Simulation summary

1. gaseous AsS2⁻, singlet, anion of: arsenic disulfide: ωB97X-D3(BJ) As–S distance (center to ligand) 2.083 Å, S–As–S interatomic angle 113 degrees